ScTaCl8 (space group P2) / GLLB-SC / CBM effective mass: 3.25 m0
W3MoO12 (space group Cm), uniaxial strain ∥ [100]: +2.4%, transverse dimensions constant / r2SCAN (remark: doubtful) / CBM effective mass: 0.47 m0
Cd4PTe2Br (space group Pmm2), +2.4% strain applied along the [100] axis / PBE / CBM effective mass: 0.07 m0
YScSi2O7 (space group C2), (001) biaxial strain, ε∥ = +3.6%, ε⊥ = 0 / PBEsol / CBM effective mass: 2.13 m0
GeZrO3 (space group Amm2) / PBE / CBM effective mass: 0.60 m0
SrSi6N8 (space group Imm2), -4.5% strain applied along the [001] axis / r2SCAN / CBM effective mass: 1.68 m0
AgAlMo2O8 (space group P2/c) / r2SCAN / CBM effective mass: 2.45 m0
Mg2CdHgTe4 (space group Cm) / PBEsol / CBM effective mass: 0.10 m0